Computed values

LaNiCu2 in No. 160 by PET-OMat-S (machine-learned potential) -> GH 25.84 GPa, Hill-averaged Young's modulus 69.90 GPa, elastic modulus C11 137.6 GPa, elastic modulus C12 65.23 GPa, elastic modulus C13 51.08 GPa, elastic modulus C33 108.8 GPa
Cd4I5Br3 in No. 6 by PET-OMAD-S+D3(BJ) (machine-learned potential) -> GH 11.35 GPa, Hill-averaged Young's modulus 29.42 GPa, maximum zone-centre phonon frequency ω_max of the modelled cell 163.2 cm^-1, excess enthalpy over a mechanical mixture of R-3m CdBr2 and R-3m CdI2 5.747 meV/atom, polycrystalline Poisson's ratio ν (Hill average) 0.297
MgAg8In2 in No. 12 by PET-OMat-S (machine-learned potential) -> GH 19.08 GPa, Hill-averaged Young's modulus 52.65 GPa, polycrystalline Poisson's ratio ν (Hill average) 0.380, isotropic aggregate VP 3.313 km s⁻¹, polycrystalline shear wave velocity 1.460 km s⁻¹, θD from the mean sound velocity 184.4 K
Cs2AsPS6 in Imm2 by PET-MAD-S 1.6 (machine-learned potential) -> GH 4.83 GPa, Hill-averaged Young's modulus 12.40 GPa, maximum zone-centre phonon frequency ω_max of the modelled cell 644.3 cm^-1, excess enthalpy over a mechanical mixture of Immm CsPS3 and Immm CsAsS3 -0.688 meV/atom, polycrystalline Poisson's ratio ν (Hill average) 0.285, isotropic aggregate VP 2.329 km s⁻¹